Calculations on a free-standing 1.48 nm diameter [110] nanowire of CuAl2 (space group I4/mcm) (102 atoms per repeat, as Al68Cu34) with r²SCAN (remark: not checked against measurements) yield an excess energy over the bulk crystal (0 K) of 0.343 eV/atom and an excess energy per nominal surface area (0 K) of 1.42 J/m². Calculations on a free-standing 4.99 nm thick (110) film of CoAl (space group Pm-3m) (25 atomic layers) with r2SCAN on rescaled PBEsol geometries (remark: not checked against measurements) yield an excess energy over the bulk crystal (0 K) of 0.068 eV/atom and an excess energy per nominal surface area (0 K) of 2.43 J/m². With RPBE on rescaled PBEsol geometries, we obtain for an isolated [21̄1̄0] nanowire with a diameter of 0.46 nm, made of hexagonal Co (space group P6₃/mmc, #194) (4 atoms in one repeat length) (remark: not checked against measurements) an excess energy over the bulk crystal (0 K) of 1.308 eV/atom and an excess energy per nominal surface area (0 K) of 2.24 J/m². With RPBE on rescaled r2SCAN geometries, we obtain for a free-standing 1.21 nm diameter [110] nanowire of TiN (space group Fm-3m) (36 atoms per repeat, as Ti18N18) (remark: not checked against measurements) an excess energy over the bulk crystal (0 K) of 0.436 eV/atom and an excess energy per nominal surface area (0 K) of 2.18 J/m². Calculations on an isolated [100] nanowire with a diameter of 0.87 nm, made of cubic Al (space group Fm3̄m, #225) (15 atoms in one repeat length) with PBEsol on rescaled r2SCAN geometries (remark: not checked against measurements) yield an excess energy over the bulk crystal (0 K) of 0.587 eV/atom and an excess energy per nominal surface area (0 K) of 1.27 J/m². With r²SCAN, we obtain for a free-standing 3.13 nm thick (100) film of RuAl (space group Pm-3m) (21 atomic layers, both faces Al-terminated) (remark: not checked against measurements) an excess energy over the bulk crystal (0 K, surplus atoms referred to Al metal) of 0.034 eV/atom and an excess energy per nominal surface area (0 K, surplus atoms referred to Al metal) of 0.64 J/m². With RPBE on rescaled r2SCAN geometries, we obtain for an isolated [100] nanowire with a diameter of 0.87 nm, made of cubic Au (space group Fm3̄m, #225) (14 atoms in one repeat length) (remark: not checked against measurements; partly reconstructed from the ideal cut) an excess energy over the bulk crystal (0 K) of 0.384 eV/atom and an excess energy per nominal surface area (0 K) of 0.74 J/m². With r²SCAN, we obtain for a free-standing 0.75 nm diameter [010] nanowire of RhSi (space group Pnma) (10 atoms per repeat, as Rh5Si5) (remark: not checked against measurements; magnetic here, unlike the bulk, perhaps spuriously) an excess energy over the bulk crystal (0 K) of 1.070 eV/atom and an excess energy per nominal surface area (0 K) of 2.35 J/m². With r²SCAN, we obtain for an isolated [100] nanowire with a diameter of 0.98 nm, made of cubic Rh (space group Fm3̄m, #225) (21 atoms in one repeat length) (remark: not checked against measurements; magnetic here, unlike the bulk, perhaps spuriously) an excess energy over the bulk crystal (0 K) of 0.984 eV/atom and an excess energy per nominal surface area (0 K) of 2.82 J/m². With PBEsol on rescaled r2SCAN geometries, we obtain for a substrate-free layer, 2.18 nm thick, parallel to the (111) plane of cubic nickel silicide (NiSi₂) (space group Fm3̄m, #225) (21-atomic-layer slab, Si-terminated on both sides, unrelaxed spacing of 0.78 Å to the subsurface Ni layer) (remark: not checked against measurements) an excess energy over the bulk crystal (0 K) of 0.092 eV/atom and an excess energy per nominal surface area (0 K) of 1.23 J/m². With r²SCAN, we obtain for an isolated [111] nanowire with a diameter of 1.33 nm, made of cubic Ir-Al compound IrAl (space group Pm3̄m, #221) (wire stoichiometry Al₂₇Ir₂₇, 54 atoms in the 1D unit cell) (remark: not checked against measurements; magnetic here, unlike the bulk, perhaps spuriously) an excess energy over the bulk crystal (0 K) of 0.626 eV/atom and an excess energy per nominal surface area (0 K) of 2.49 J/m². Calculations on a substrate-free layer, 1.9 nm thick, parallel to the (100) plane of cubic ruthenium silicide (RuSi) (space group Pm3̄m, #221) (13-atomic-layer slab with two Si-terminated surfaces) with r²SCAN (remark: not checked against measurements) yield an excess energy over the bulk crystal (0 K, surplus atoms referred to diamond Si) of 0.189 eV/atom and an excess energy per nominal surface area (0 K, surplus atoms referred to diamond Si) of 2.32 J/m². Calculations on a substrate-free layer, 0.83 nm thick, parallel to the (010) plane of orthorhombic nickel silicide (NiSi) (space group Pnma, #62) (5 ML thick) with PBEsol on rescaled r2SCAN geometries (remark: not checked against measurements) yield an excess energy over the bulk crystal (0 K) of 0.380 eV/atom and an excess energy per nominal surface area (0 K) of 2.15 J/m². With PBEsol on rescaled r2SCAN geometries, we obtain for a substrate-free layer, 1.8 nm thick, parallel to the (112) plane of tetragonal tantalum arsenide (TaAs) (space group I4₁md, #109) (Ta-terminated upper face, dissimilar lower face, 16 atomic layers) (remark: not checked against measurements) an excess energy over the bulk crystal (0 K) of 0.255 eV/atom and an excess energy per nominal surface area (0 K) of 2.14 J/m². Calculations on a substrate-free layer, 4.03 nm thick, parallel to the (111) plane of cubic Ag (space group Fm3̄m, #225) (17 ML thick) with r²SCAN (remark: not checked against measurements) yield an excess energy over the bulk crystal (0 K) of 0.049 eV/atom and an excess energy per nominal surface area (0 K) of 0.91 J/m². With r²SCAN, we obtain for an isolated [0001] nanowire with a diameter of 0.76 nm, made of hexagonal molybdenum phosphide (MoP) (space group P6̄m2, #187) (wire stoichiometry Mo₅P₅, 10 atoms in the 1D unit cell) (remark: not checked against measurements; magnetic here, unlike the bulk, perhaps spuriously) an excess energy over the bulk crystal (0 K) of 0.986 eV/atom and an excess energy per nominal surface area (0 K) of 2.08 J/m².